thermal Ir ALD on Ir(111) using Ir(EtCp)(CO)2 followed by NH₃, doses: 10 Pa for 2 s then 100 Pa for 10 s, with 5 s purges
functional: a mean-field microkinetic model on r2SCAN+rVV10//rev-vdW-DF2 (worse than guessing on published processes)
remark: this model missed its lab check; the precursor already loosens a ligand as it lands; the model has no sink for the precursor's carbon, so any that stays limits growth; no growth of Ir, with solid C favoured; that may be false, as this functional puts deposition too far uphill
net growth per cycle of iridium at a deposition temperature of 200 °C: 0.00 atoms/nm²
net growth per cycle of iridium at a deposition temperature of 300 °C: 0.10 atoms/nm²

thermal ALD of IrSi on Si-terminated IrSi(011) (axes b < a < c) from Ir(Me-amd)(CO)2, then SiH4, then H2, doses: 10 Pa for 2 s then 100 Pa for 10 s then 100 Pa for 10 s, with 5 s purges, Me-amd: N,N'-dimethylacetamidinate
functional: a mean-field microkinetic model on optB88-vdW//rev-vdW-DF2 (worse than guessing on published processes)
remark: this model missed its lab check; growth from the precursor alone may be false; the precursor already loosens a ligand as it lands; the model has no sink for the precursor's carbon, so any that stays limits growth; no growth of IrSi, with solid Si3N4 favoured; that may be false, as this functional puts deposition too far uphill; not yet steady
net growth per cycle of iridium at a deposition temperature of 100 °C: 0.0063 atoms/nm²
net growth per cycle of silicon at a deposition temperature of 100 °C: 0.010 atoms/nm²